First-principles data

ScRhIn5 (P4/mmm, No. 123) by HSE06 => ΔHf -0.48 eV/atom
MgTiRhIn (F-43m, No. 216) by optB88-vdW => ΔHf -0.36 eV/atom
In2SbTe (P4/mmm) by r2SCAN => ΔHf -0.25 eV/atom
CdHgZnTe3 (P3m1, No. 156) by PET-MAD-S 1.6 (machine-learned potential) => ΔHf -0.44 eV/atom
IrNiCuAl3 (P4mm, No. 99) by PET-OMat-S (machine-learned potential) => ΔHf -0.61 eV/atom
Zn3CdGa2P2N8 (P1, No. 1) by r2SCAN+SOC => ΔHf -0.50 eV/atom
NaLi2P (Fm-3m, No. 225) by RPA@r2SCAN => ΔHf -0.67 eV/atom
SnGe2SiO8 (Cmmm, No. 65) by TM (remark: doubtful: it includes the strain energy of another functional's geometry) => ΔHf -2.02 eV/atom
LaGaSe2 (P21/m) by r2SCAN => ΔHf -1.57 eV/atom
Ca2AuAg (Fm-3m, No. 225) by r2SCAN+SOC => ΔHf -0.56 eV/atom
ScGaAl (P-6m2, No. 187) by HSE06 (remark: doubtful: it includes the strain energy of another functional's geometry) => ΔHf -0.58 eV/atom
NbTi3C2 (Pm, No. 6) by N12 => ΔHf -0.64 eV/atom
Gd3CoSn (Pm-3m, No. 221) by mBEEF => ΔHf -0.35 eV/atom
Au2ZnSnTe4 (I-42m) by PET-OMat-S (machine-learned potential) => ΔHf -0.19 eV/atom
Li3Zn (P-6m2) by rSCAN => ΔHf -0.02 eV/atom
Ba2AgAs (R-3m, No. 166) by PET-MAD-S 1.6 (machine-learned potential) => ΔHf -0.87 eV/atom